Computed values

Compound, Symmetry, Case, Functional, Strain perpendicular to the (0001) plane [%]
Bi2MnFeO6, R3, -1.5% biaxial strain in the (0001) plane, PBEsol, 1.933